First-principles data

1. Lu4STe5 (Pm): vdW-DF2 formation energy -1.44 eV atom⁻¹